Simulation summary

Crystal & Case & Functional & Remark & Surface-normal component of the infrared intensity per cell [km/mol] \\
\hline
SiO$_{2}$(101) (α-cristobalite, 4.9 single silanols/nm²) & band of the Si-O stretch of OH bonded to Si (mixed with the motion of the slab's own bonds; one mode per cell) at the reacting site before the step La-O-H* + Hf(NMe2)4 → La-O-Hf(NMe2)3* + HNMe2 (earlier: LaCp3 binds at O-H and loses Cp as CpH, then H2O replaces the grafted group's Cp with OH, releasing CpH (twice)), simulation cell of 1.6 nm² & rev-vdW-DF2 & not checked against measurements; other bonds also changed, which the equation doesn't show & 6.4 \\